Simulation summary

Task: estimate the PBEsol result for tetragonal Ga4PAs2Sb (#82).
Answer: vt (polycrystal) 2.831 km/s and Debye temperature derived from elastic moduli 327.2 K

Task: estimate the PBEsol result for tetragonal Rb2MgSiSe4 (#121) (on the lattice of Rb2MgSiS4).
Answer: lowest zone-center optical phonon frequency (negative if imaginary) 69.69 cm^-1

Q: What does r2SCAN+D3(BJ) give for Bi4Se3 (R-3m)?
A: The average volume per atom is 30.8 A^3/atom.

Task: estimate the r2SCAN+SOC result for CaZn2SnSi (I-4m2).
Answer: average volume per atom 20.6 A^3/atom

Q: What does PBEsol give for CaIrGaMg (R3m)?
A: The direction-averaged ρλ is 14.15 10⁻¹⁶ Ω m², the (ρλ)_ab is 11.26 10⁻¹⁶ Ω m², the ρ0 × λ (∥ c) is 29.06 10⁻¹⁶ Ω m², the polycrystalline Poisson's ratio ν (Hill average) is 0.338, the longitudinal sound speed in the polycrystalline material is 3.638 km/s and the vt (polycrystal) is 1.800 km/s.

Q: What does TPSS give for rhombohedral CsIrS2 (#166)?
A: The average band velocity magnitude at EF is 2.626 10⁵ m/s.

Q: What does r2SCAN give for monoclinic InAg2Bi (#6) (at 8 GPa)?
A: The average volume per atom is 20.9 A^3/atom.

Task: estimate the PBEsol result for tetragonal MgZnSSe (#115) (+1% biaxial strain in the (001) plane).
Answer: lowest zone-center optical phonon frequency (negative if imaginary) 53.12 cm^-1, mean electronic dielectric constant ε∞ 5.522, orientationally averaged refractive index in the long-wavelength limit 2.350 and birefringence (ne − no) -0.048

Q: What does PET-OMat-S (machine-learned potential) give for ZrRuNiAl (F-43m)?
A: The isotropic shear modulus μ (Hill approximation) is 41.48 GPa, the VRH Young's modulus is 114.9 GPa, the C11 is 191.7 GPa, the C12 is 155.1 GPa, the C44 is 71.07 GPa and the polycrystalline Poisson's ratio ν (Hill average) is 0.386.

Task: estimate the r2SCAN result for monoclinic RbCdIrBr4Cl2 (#5).
Answer: average volume per atom 33.0 A^3/atom

Task: estimate the r2SCAN+rVV10 result for rhombohedral SnCd4Se4Te (#160) (on the lattice of SnGe4Se4Te).
Answer: lowest zone-center optical phonon frequency (negative if imaginary) 34.62 cm^-1

Task: estimate the PBEsol result for VCu3 (Pm-3m).
Answer: DOS within ~0.2 eV of EF 0.666 states/eV per atom, average band velocity magnitude at EF 3.539 10⁵ m/s, spin polarization ratio near the Fermi energy -13.52 % and largest atomic spin magnetic moment 2.084 μB

Q: What does PET-MAD-S 1.6 (machine-learned potential) give for tetragonal Zn2GeSiN4 (#82)?
A: The C44 is 163.4 GPa, the polycrystalline Poisson's ratio ν (Hill average) is 0.257, the longitudinal sound speed in the polycrystalline material is 7.826 km/s, the vt (polycrystal) is 4.474 km/s and the Debye temperature derived from elastic moduli is 670.5 K.

Q: What does HSE06 give for tetragonal ZrTiNb2Si2 (#99)?
A: The E_f is -0.73 eV/atom.

Q: What does v2-sregTM give for trigonal ScCu2AlO4 (#164)?
A: The me* is 0.62 m_e.

Q: What does vdW-DF-C09 give for Ba2SrSi6 (R-3)?
A: The DOS within ~0.4 eV of EF is 0.285 states/eV per atom and the enthalpy of mixing ΔH_mix from the P-3m1 end members BaSi2 and SrSi2 is 4.595 meV atom⁻¹.